Computed values

Within r2SCAN meta-GGA, NaGaSTe (Cc) is found to have a static permittivity of 9.